Simulation summary

reaction TiCp2* → Ti(cyclo[CCHCHCHCH])(Cp)* + H* on Si-terminated C49-TiSi2(021) (axes a < c < b); optB88-vdW//rev-vdW-DF2 (remark: this method puts whole depositions too far uphill; the surface itself rearranges); ΔE_rxn (species adsorbed separately) -1.01 eV
indium gallium oxide (amorphous, 1 In per 1 Ga), O atom (bonded to 2 In and 1 Ga; 3.29 Å from the defect) at an O vacancy with one H 2.1 Å away (charge -1; as H on metal; the missing O was bonded to 2 In and 1 Ga; the metals nearest to the vacant site are Ga at 1.6 Å, In at 2.0 Å, In at 2.2 Å, In at 3.7 Å and Ga at 3.7 Å); DFT (r2SCAN) (remark: such values missed their lab check; a learned potential made the glass; it may ionize in a larger cell; metals trap two of the electrons, and in HSE06 such forms are almost never as stable as charge +1); ¹⁷O quadrupole coupling constant (C_Q) 3.75 MHz; electric field gradient asymmetry parameter 0.75
ordered Mg₀.₅Zn₀.₅O in Pmc2₁, orthorhombic, Ga_Zn defect, chemically ordered alloy; DD-RSH-CAM + a hydrogenic model with r2SCAN's band mass (remark: the host's gap may be too wide; this method missed its lab check); (0/+1) thermodynamic transition level above the valence band edge 5.65 eV; (0/+1) thermodynamic transition level below the conduction band edge 0.08 eV
Ti₂CN in I4₁/amd, tetragonal, vacancy-assisted Au migration, ordered compound, not a random alloy, X_Ti–V_Ti pair (X = migrating atom); optB86b-vdW on r2SCAN geometries (remark: not checked against measurements; the host rearranges differently round the pair and the lone vacancy); vacancy–solute binding energy, positive for attraction 0.76 eV
C in Fd3̄m, cubic, N_C–Si_C complex, q = -1, point group Cs; HSE06 at r2SCAN's lattice; interatomic distance d_N–C from the defect N, averaged over 2 adjacent C atoms 1.378 angstrom; length of the defect's Si-N bond 1.617 angstrom
polar orthorhombic (Pca21) HfO2 with Ce on 12.5% of the cation sites, (001) film at -2% biaxial strain, one quasi-random Hf28Ce4O64 cell, uniform polarization reversal through the tetragonal structure; DFT (PBEsol) (remark: the same calculation in r2SCAN+rVV10 missed its lab check; real films switch at far lower fields); intrinsic E_c from the steepest slope of the path (forward) 13.3 MV/cm; intrinsic switching field from the maximum slope of the energy path, backward 12.6 MV/cm
splitting of Ni(CH₂CHCH₂)(CH₂CHCH)* into Ni(CH₂CHCH₂)* and CH₂CHCH* on the (010) face of NiSi terminated by nickel and silicon (b the shortest axis, c the longest); optB88-vdW//rev-vdW-DF2 (remark: the same calculation in rev-vdW-DF2 missed its lab check); activation energy from the adsorbed reactant 0.65 eV
the reaction MoO2(acac)2* → MoO2(acac)* + acac* on Mo(110) precovered with 24.0 B per nm², 1.75 nm² cell, acac: acetylacetonate; rev-vdW-DF2 (remark: this method missed its lab check on clean surfaces' barriers; the search may have missed a lower arrangement of the layer; the saddle is mainly another motion than the bond's breaking; it binds differently on the clean surface); transition-state destabilisation relative to the clean surface, both energies referenced to the gas (positive = less stable) 4.19 eV
aqueous oxidation of a corner SiF-Si linkage in an H-terminated 10-atom Si cluster that represents the (111) surface, by H₂O₂ in the presence of NH₃, 1 mol dm⁻³ preassociated etchant, 3 further water molecules treated explicitly, oxidation in more than one elementary step; ωB97M-V/SMD//B3LYP-D4 (remark: this method missed its lab check); activation free energy at 25 °C (largest rise from the reactants or any earlier minimum) 40.9 kJ/mol; log10 k (Eyring, per bond, k in s⁻¹, 25 °C, 1 M preassociated etchant) 5.6
TiO₂ in the rutile structure with Ti partially replaced by Zn and Ta (1 and 2, respectively, in 16 formula units), lowest-energy configuration found, relaxed to zero stress, space group Cm, parent rutile axes with a ≤ b; PBEsol on r2SCAN+rVV10 geometries (remark: not checked against measurements; the rutile cell can't hold a distortion that may lower it); mean Born dynamical charge of zinc in the a direction 2.66 e; mean Zn BEC along b 2.66 e; mean cc component of the Born effective charge tensor of Zn 2.80 e; mean Born dynamical charge of oxygen in the a direction -3.02 e; mean O BEC along b -3.02 e; mean cc component of the Born effective charge tensor of O -3.62 e
zb-AlN:Mg,V with Mg on 8.33% and V on 4.17% of cation sites, unstressed, disorder represented by a single Al₄₂Mg₄V₂N₄₈ quasirandom cell; r2SCAN+rVV10; effective CN of N 3.9; mean N bond length 1.894 angstrom
Ge(001) 2×1 surface without co-adsorbates, reaction BCl* → B* + Cl* (decomposition of an adsorbed fragment; the group's Cl moves to a surface Ge atom that is two bonds from its site) bridging the two atoms of one dimer (Ge and Ge), A = 2.56 nm² per surface cell; r2SCAN+rVV10 (remark: not checked against measurements); reaction energy (negative = exothermic) 0.22 eV
atomic Br adsorbed on Al-terminated Al₃Ta(110) precovered with 6.5 Al per nm², in-plane cell area 1.4 nm²; rev-vdW-DF2; adsorbate net charge from Bader charge analysis -0.79 e; work function change upon adsorption, ΔΦ 0.08 eV; wavenumber of the stiffest harmonic adsorbate mode 125 1/cm
low-cristobalite SiO₂(101) (single-silanol coverage: 4.9 nm⁻²), band of the antisymmetric C-H stretch of CH3 bonded to C (one mode per cell) at the reacting site after the step Hf-O-H* + ZnEt2 → Hf-O-ZnEt* + C2H6 (earlier: HfCl4 binds at O-H and loses Cl as HCl, then H2O replaces the grafted group's Cl with OH, releasing HCl (three times)), in-plane cell area of 1.6 nm²; rev-vdW-DF2 (remark: not checked against measurements; the product may have lower forms); infrared intensity per cell for polarization perpendicular to the surface 12 km/mol
gallium zinc oxide (amorphous, 1 Ga per 2 Zn), Zn atom (with a share of the trapped electrons; neighbours O at 2.05, 2.07 and 2.12 Å; nearest metal Zn at 2.38 Å; 1.41 Å from the defect) at an O vacancy with one H 4.0 Å away (charge -1; as H on metal; the missing O was bonded to 1 Ga and 2 Zn; the metals nearest to the vacant site are Zn at 1.4 Å, Zn at 1.7 Å, Ga at 2.1 Å, Ga at 3.1 Å and Zn at 3.2 Å); HSE06 ΔSCF on r2SCAN geometries (remark: not checked against measurements; a learned potential made the glass; metals trap two of the electrons, and in HSE06 such forms are almost never as stable as charge +1; without the cell's charged background, about 0.2 eV higher per unit of positive charge); core-electron binding energy shift ΔCEBE of Zn 2p from the Zn mean in the defect-free film -0.15 eV
Sc2Al in P63/mmc, randomly placed Sc vacancies, 5.9 per 100 lattice sites, or 9% of the Sc sites; DFT (PBEsol) (remark: many defects may have changed form on relaxing); root mean square deviation (RMSD) of atomic positions from the lattice sites 0.34 angstrom; maximum principal strain relative to the perfect crystal at equal volume, in any cell, ±2 percentage points 0.5 %
aqueous-phase scission of the hafnium–oxygen bond in Hf(OH)₃-OHf(OH)₃ (a molecular model for HfO₂) by the F⁻ ion, 6 additional explicit waters, etchant concentration 1 mol/L, via initial coordination of the entering group to the metal; LC-ωPBE-D3(BJ)/SMD//B3LYP-D4 (remark: this method missed its lab check; the metal has fewer neighbors than in many solids, so may react far more easily than its film; the metal may hold too few waters; ωB97M-V's barriers on metals are below measured ones; forms with a further bridge, which can be much lower, were left out); activation free energy at 25 °C (largest rise from the reactants or any earlier minimum) 50.2 kJ/mol; lg(k/s⁻¹) per bond from Eyring theory at 25 °C and c(etchant) = 1 mol/L 4.0
metathesis reaction WO₂Cl₂ + Ga(CH₃)₃ → WO₂(CH₃)Cl + Ga(CH₃)₂Cl in the gas phase; ωB97M-V//ωB97X-D3(BJ) (remark: not checked against measurements); enthalpy change from reactants to products at 298 K -35.1 kJ/mol; Gibbs free energy of the products relative to the reactants at 100 °C and 1 bar -38.4 kJ/mol; Gibbs free energy of the products relative to the reactants at 200 °C and 1 bar -39.6 kJ/mol; Gibbs free energy of the products relative to the reactants at 300 °C and 1 bar -41.0 kJ/mol; Gibbs free energy of the products relative to the reactants at 400 °C and 1 bar -42.4 kJ/mol
Si vacancy near the interface of Al₂O₃ on the (0001) face of 4H-SiC, 4.0 Å from the Al₂O₃/4H-SiC(0001̄) interface (C face, interface 2), on the SiC side, site bonded to 4 C; hybrid DFT (HSE06) (remark: one site in one model; the defect moves or rebonds away from this site; involves a charge that breaks a bond of the interface's own); spin-only total magnetic moment of the supercell, charge state -3 1 μB; d_min(C–C) across the vacancy, q = -3 1.56 angstrom; Hirshfeld spin moment of the C atom carrying the most spin, charge state -3 0.48 μB
GaP, technetium incorporated on the gallium sublattice, lowest-energy structure taken separately for each charge; hybrid DFT (HSE06) (remark: not checked against measurements); principal value of the isotropic elastic dipole tensor, P, for q = +1 and E_F = E_VBM (positive = expansive) -0.1 eV
gallium zinc oxide (amorphous, 1 Ga per 1 Zn), O atom (neighbours Ga at 1.82 Å (which has 4 O), Zn at 1.91 Å (4 O), Zn at 2.04 Å (4 O)), defect-free quenched configuration #7; LAK ΔSCF on r2SCAN geometries (remark: not checked against measurements; a learned potential made the glass); core-electron binding energy shift ΔCEBE of O 1s from the O mean in the defect-free film -0.46 eV
C₂H₃O₂⁻ binding to [Ir(H₂O)₆]³⁺ in water (giving [Ir(C₂H₃O₂)(H₂O)₅]²⁺ + H₂O), ligand, in any protonation state: acetate; ωB97M-V/SMD//B3LYP-D4 with 12 explicit outer waters (remark: this method missed its lab check; the method's mean absolute error on like measurements is 2.5 log units); log stability constant (log₁₀ K) at 25 °C 5.9; standard Gibbs free energy change for the reaction at 25 °C -33.7 kJ/mol
3C-SiC in F-43m, Zn on Si's site, 3C polytype, charge +1, spin 3/2, about Td symmetry, nucleus: Si with 4 C at 1.88 to 1.89 Å, 4.64 Å from the atom with the most spin, mean of 12 alike; PBEsol on HSE06 geometries; N↑ − N↓ in the atom's Voronoi cell 0.005 electrons
Ir(111) surface with a 1/4 ML (2×2) oxygen overlayer in fcc hollow sites, Si atom (bonded to 4 Br, and to O and Ir of the surface) of intact adsorbed SiBr4, coverage = 0.98/nm2; r2SCAN on r2SCAN+rVV10 geometries (remark: at best metastable, as a reacted form is lower); atoms-in-molecules (AIM) charge on Si in the ground state 2.32 e; q_Bader(Si) with the core hole (hole charge included) 1.38 e; increase in the adsorbate's Bader electron population with the core hole (an overestimate of the charge transfer) 1.19
extra iridium atom in porous organosilicate glass (SiCOH) with a 2:3 methyl-to-Si ratio, net charge +2, Fermi energy at midgap, cell average over ground-state sites; DFT (r2SCAN) (remark: not checked against measurements; the glass is a bond-switching model); solution energy relative to bulk Ir 8.17 eV; E_sol (ref. free Ir atom) 1.06 eV
amorphous In-Ga-Zn oxide (In:Ga:Zn = 3:2:1), O atom (neighbours Ga at 1.81 Å (which has 4 O), Zn at 2.06 Å (5 O), In at 2.23 Å (6 O), In at 2.31 Å (6 O); 2.72 Å from the defect) at an O vacancy (charge +2; the missing O was bonded to 1 In, 2 Ga and 1 Zn; nearest metals Zn at 2.4 Å, Ga at 2.5 Å, In at 2.8 Å, Ga at 2.9 Å and Ga at 3.5 Å); HSE06 on r2SCAN geometries (remark: such values missed their lab check; a learned potential made the glass); ¹⁷O quadrupole coupling constant (C_Q) 2.81 MHz; electric field gradient asymmetry parameter 0.42
BaTiO₃(110) slab in P4mm, tetragonal, tetragonal perovskite structure, 16.8 Å slab, relaxed in the 1×1 cell, a cut that shares one atomic plane's atoms between the two sides, with O outermost on both sides, for the O atom 2.44 Å below the outermost atom; DFT (r2SCAN) (remark: in r2SCAN the structure is unstable, or nearly so, even before it's strained; may depend on the slab's thickness); atomic displacement along the outward surface normal from the bulk-truncated position 0.12 angstrom; in-plane displacement from the bulk position 0.22 angstrom; Bader charge -1.31 e; minimum O-Ti distance 1.903 angstrom
bare (0001) face of beta-Si₃N₄, N atom (bonded to 2 C and Ta; one of 3 alike) of intact adsorbed Ta(NMe2)5, coverage = 0.67/nm2; r2SCAN ΔSCF on r2SCAN+rVV10 geometries (remark: not checked against measurements; the surface is metastable, as it has a lower form; at best metastable, as a reacted form is lower); N 1s core-level shift vs. N bonded to 2 C and Ta in gas-phase Ta(NMe2)5, averaged over 5 such atoms 1.24 eV; initial-state effect on the N 1s CLBE shift, referenced to N bonded to 2 C and Ta in Ta(NMe2)5 vapor, mean over 5 such atoms 2.38 eV; final-state (screening) part of the N 1s shift relative to N bonded to 2 C and Ta in gaseous Ta(NMe2)5, a mean over 5 such atoms -1.14 eV
ZrSiO₄ in I4₁/amd, tetragonal, La_Zr–Hᵢ complex, charge +2, spin 1, about C1 symmetry, nucleus: O with 1 Si at 1.64 Å and 1 Zr at 2.09 Å, 6.8 Å from the atom with the most spin; hybrid DFT (HSE06) (remark: the defect's images may have set the spin's place); PAW-sphere p spin population of the atom 0.443 electrons
O vacancy near the polar 4H-SiC/SiO₂ interfaces (model 3), 0.8 Å inside the amorphous SiO₂ layer from interface 1, which it forms with the Si face ((0001)) of 4H-SiC, at a site with 2 bonds to Si; hybrid DFT (HSE06) (remark: one site in one model; one charge is only metastable; the carrier is trapped on other atoms nearby; this method missed its lab check); fixed-geometry -1 → 0 level above the valence-band edge of 4H-SiC 2.91 eV; lattice relaxation energy following the vertical -1 → 0 transition 0.61 eV; configuration coordinate displacement ΔQ for the 0/-1 transition 1.6 amu^½ Å
the aqueous half-reaction [WF5(OH)] + e⁻ ⇌ [WF5(OH)]⁻; PBE0-D3(BJ)/SMD//B3LYP-D4 with no outer waters and a literature proton hydration energy (remark: the same calculation in ωB97M-V/SMD missed its lab check; the method's mean absolute error on like measurements is 0.38 V); standard electrode potential relative to the standard hydrogen electrode (SHE) 0.39 V
SiHCl₃ on Cp-covered CoSi(100) (mixed Co/Si termination, initially 1.9 Cp ligands per nm²), in-plane cell area 1.56 nm²; r2SCAN+rVV10//rev-vdW-DF2 (remark: the same calculation in rev-vdW-DF2 missed its lab check on clean surfaces; a pose with a barely broken bond is lower; an adsorbed state may be short-lived; it may split as it lands; the slab's lower magnetic state isn't used; the clean surface's cell may differ in width; it binds differently on the clean surface); change in adsorption energy relative to the clean surface (positive = weaker binding) 0.50 eV